Simulation summary

HISS gives the Li–S complex (Li_{Ga}–S_{N}) in hexagonal gallium nitride (net spin moment: 2 μB for charge +1, 1 μB for charge 0) (remark: such values missed their lab check) a ΔE_rel at q = +1, initial geometry q = 0 of 0.75 eV, a HR factor, q = +1, starting at the q = 0 geometry of 18, an accepting-mode phonon energy ħΩ for charge state +1, along the +1/0 configuration coordinate of 36 meV, a ΔE_rel at q = 0, initial geometry q = +1 of 0.84 eV, a HR factor, q = 0, starting at the q = +1 geometry of 19 and an accepting-mode phonon energy ħΩ for charge state 0, along the +1/0 configuration coordinate of 41 meV.